When the (100) surface plane of nickel platinum silicide NiPtSi2 in P21/m (Si-terminated, with 2 Pt beneath) is calculated with r2SCAN, the workfunction is 5.0 eV.
When L12 Cu3Pd(110) surface in Pm-3m (terminated by 2 Cu, with PdCu beneath) is calculated with r2SCAN, the workfunction is 4.6 eV.
We ran r2SCAN on the (100) surface plane of hafnium zirconium silicide HfZr2Si2 in P4/mbm (terminated by half a layer of Hf, with Si beneath) and found that its workfunction is 3.7 eV.
We ran r2SCAN on the (100) surface plane of YIrGa intermetallic in Pnma (Y-terminated, with Ga beneath) and found that its workfunction is 2.7 eV.
When the (010) surface plane of RhCuGa2 intermetallic in Cmme (CuGa-terminated, with RhGa beneath) is calculated with r2SCAN, the workfunction is 4.6 eV.
We ran r2SCAN on the (101) surface of LaPt2Si2 in P4/nmm (ending in PtSi over PtSi and PtSi) and found that its workfunction is 5.0 eV.
We ran r2SCAN on the (110) surface plane of yttrium ruthenium oxide Y2Ru2O7 in Fd-3m (terminated by half a layer of O, with half a layer of YRu, half a layer of O and YRuO3 beneath) and found that its workfunction is 4.3 eV.
We ran r2SCAN on ordered Hf0.5Zr0.5N(0001) surface in P63/mmc (terminated by half a layer of Zr, with N beneath) and found that its workfunction is 3.8 eV.
When the (001) surface plane of iron germanide Fe6Ge5 in C2/m (terminated by half a layer of Fe, with 2 Ge beneath) is calculated with r2SCAN, the workfunction is 4.4 eV.
When Pt4Ca2Ge3Si(001) surface in P-4m2 (Ca-terminated, with Pt beneath) is calculated with r2SCAN, the workfunction is 2.2 eV.
When the (001) surface plane of Mn3Pt intermetallic in I4/mmm (MnPt-terminated, with 2 Mn beneath) is calculated with r2SCAN, the workfunction is 4.0 eV.
We ran r²SCAN+rVV10 on the (10-1) surface plane of gadolinium manganese iodide Gd3MnI3 in P21/m (I-terminated, with I and Gd beneath) and found that its workfunction is 3.6 eV.
We ran r2SCAN on CeB2C(10-11) surface in R-3m (B2C-terminated, with Ce beneath) and found that its workfunction is 4.3 eV.
We ran r2SCAN on the (011) surface plane of Ba3Au4In4 intermetallic in Immm (Ba-terminated, with In and Au beneath) and found that its workfunction is 2.5 eV.
We ran r2SCAN on the (110) surface plane of zinc manganese sulfide ZnMn2S4 in Fd-3m (terminated by half a layer of S, with Mn beneath) and found that its workfunction is 5.1 eV.
When the (101) surface of LaIrGe in I41md (ending in La over Ir) is calculated with r2SCAN, the workfunction is 2.6 eV.